First-principles data

Q: What does HISS give for a regular Si-Si bond near the nitrided SiO₂/Si(001) interface (1.2 Å into the Si from interface 1, total charge 0, reaction: Si-Si + H2O → Si-OH + H-Si) (remark: one path at one site in one model; not checked against measurements)?
A: The energy of the initial state with respect to the neutral site plus free H₂O is -0.23 eV, the apparent activation energy relative to the separated neutral site and gas-phase H₂O is 2.10 eV and the ΔE_FS vs. neutral site + H₂O(g) is 0.43 eV.

Task: estimate the RPBE result for a regular Al-O bond near the interface of amorphous Al₂O₃ on bixbyite In₂O₃(001) (0.4 Å into the amorphous Al2O3 from interface 1, total charge 0, reaction: Al-O + H2O → Al-OH + H-O) (remark: one path at one site in one model; the bonds that change differ from those named; not checked against measurements).
Answer: energy of the initial state with respect to the neutral site plus free H₂O 1.14 eV, apparent activation energy relative to the separated neutral site and gas-phase H₂O 2.34 eV and ΔE_FS vs. neutral site + H₂O(g) 1.24 eV

Task: estimate the r2SCAN+rVV10 result for a regular In-O bond near the boundary between an amorphous SiO₂ layer and its amorphous InGaZnO₄ underlayer (model 2) (0.2 Å into the amorphous SiO2 from interface 2, total charge 0, reaction: In-O + H2O → In-OH + H-O) (remark: one path at one site in one model; the bonds that change differ from those named; the reactants have a lower arrangement; not checked against measurements).
Answer: energy of the initial state with respect to the neutral site plus free H₂O -0.15 eV

Task: estimate the r²SCAN result for regular Si-Si bond near the Si₄O₅N₂/Si(001) interface (1.0 Å into the Si from interface 1, total charge 0, reaction: Si-Si + H2O → Si-OH + H-Si) (remark: one path at one site in one model; not checked against measurements).
Answer: energy of the initial state with respect to the neutral site plus free H₂O -0.42 eV, apparent activation energy relative to the separated neutral site and gas-phase H₂O 1.65 eV and ΔE_FS vs. neutral site + H₂O(g) -0.19 eV